Simulation summary

Q: What does HSE give for Mg on Si's site next to a vacancy of C in 4H-SiC (P63mc) (4H polytype, charge -1, spin 1/2, on the hexagonal site of C and the quasi-cubic site of Si, about Cs symmetry, nucleus: Mg with 3 C at 2.09 to 2.12 Å, part of the defect, 3.0 Å from the atom with the most spin)?
A: The ²⁵Mg nuclear quadrupole coupling constant is 16.9 MHz, the quadrupolar asymmetry parameter η$_{Q}$ is 0.18, the N↑ − N↓ in the atom's Voronoi cell is 0.033 electrons, the l = 0 projected spin population in the atom's PAW sphere is -0.001 electrons and the d-projected spin magnetization within the atom's PAW sphere is 0.003 electrons.

Task: estimate the PBEsol on HSE06 geometries result for a vacancy–vacancy defect pair ($\mathrm{V_{O}}$–$\mathrm{V_{O}}$) in rock-salt MgO (charge +1, spin 1/2, about D2h symmetry, nucleus: Mg with 4 O at 2.05 to 2.11 Å, 3.03 Å from the atom with the most spin, mean of 2 alike).
Answer: ²⁵Mg nuclear quadrupole coupling constant 3.85 MHz and N↑ − N↓ in the atom's Voronoi cell 0.075 electrons

Q: What does DD-PBE0 on HSE06 geometries give for Mg on Hf's site next to interstitial H in monoclinic HfO2 (P21/c) (charge 0, spin 1/2, about C1 symmetry, nucleus: Mg with 6 O at 2.04 to 2.31 Å and 1 H at 2.09 Å, part of the defect, 2.56 Å from the atom with the most spin) (remark: this charge is never the stable one)?
A: The ²⁵Mg nuclear quadrupole coupling constant is -4.75 MHz and the N↑ − N↓ in the atom's Voronoi cell is 0.002 electrons.

Q: What does PBEsol on HSE06 geometries give for Mg on In's site in bixbyite In2O3 (Ia-3) (charge +1, spin 1, on the In site with 6 O at a mean 2.19 Å, about C1 symmetry, nucleus: Mg with 6 O at 2.06 to 2.20 Å, part of the defect, 2.2 Å from the atom with the most spin) (remark: a lower, rearranged state exists)?
A: The ²⁵Mg nuclear quadrupole coupling constant is 4.35 MHz and the N↑ − N↓ in the atom's Voronoi cell is -0.008 electrons.